DFT results

Formula & Case & Method & Remark & Thermochemical threshold energy at 0 K [eV] \\
\hline
Cl atom elimination from PtOCl₂ upon gas-phase electron capture to leave the PtOCl⁻ anion & - & B2GP-PLYP-D3(BJ)//ωB97X-D3(BJ) & not checked against measurements; a ground state's spin is unsure & -1.57 \\
the gas-phase ion-pair formation e⁻ + InMePh → InMe⁺ + Ph⁻ + e⁻ & - & ωB97M-V//ωB97X-D3(BJ) & not checked against measurements & 7.84 \\
gas-phase dissociative electron attachment e⁻ + ZnEt(NMe2) → ZnEt⁻ + NMe2 & - & B2GP-PLYP-D3(BJ)//ωB97X-D3(BJ) & not checked against measurements & 2.20 \\
the gas-phase ion-pair formation e⁻ + CHClI2 → CHClI⁺ + I⁻ + e⁻ & - & PBE0-D3(BJ)//ωB97X-D3(BJ) & not checked against measurements & 6.91 \\
gas-phase dissociative electron attachment e⁻ + Ir(EtCp)(C2H4) → Ir(C2H4)⁻ + EtCp & - & r2SCAN-D4//ωB97X-D3(BJ) & not checked against measurements; a ground state's spin is unsure & 3.14 \\
gas-phase EI fragmentation B₂Br₄ + e⁻ → [BBr₂]⁺ + BBr₂ + 2e⁻ & parent molecule: diboron tetrabromide & B2GP-PLYP-D3(BJ)//ωB97X-D3(BJ) & not checked against measurements & 11.37 \\
dissociative electron ionisation of an isolated ZrI₃ molecule giving neutral ZrI₂, I⁺ and 2 outgoing electrons & - & ωB97M-V//ωB97X-D3(BJ) & not checked against measurements; includes a large, rough spin-orbit shift & 13.92 \\
dissociative electron attachment to gas-phase WO₂F yielding F⁻ and WO₂ & - & CCSD(T)//ωB97X-D3(BJ) & not checked against measurements; some of this molecule's thresholds have a large triples correction & 2.81 \\